When ZnO (P63mc) with Mo on 2.08% of the Zn sites (8.8×10²⁰ cm⁻³) (periodic array of neutral dopants, at the undoped r2SCAN lattice, no spin-orbit coupling) is calculated with TASK on r²SCAN geometries (remark: not checked against measurements), the mean energy of the second-lowest minority-spin Mo d level in the conduction band (above the valence band edge) is 4.92 eV, the bottom of the second-lowest minority-spin Mo d level in the conduction band (above the valence band edge) is 4.69 eV, the top of the second-lowest minority-spin Mo d level in the conduction band (above the valence band edge) is 5.35 eV, the filling of the second-lowest minority-spin Mo d level in the conduction band is 0.0 % and the share on Mo of the second-lowest minority-spin Mo d level in the conduction band is 57 %.